Calculated properties

Calculations on GeSi3O8 (space group Cmmm) with AM05 yield a calculated largest E_g near the Fermi energy of 3.312 eV and a calculated occupied-unoccupied gap of 3.312 eV.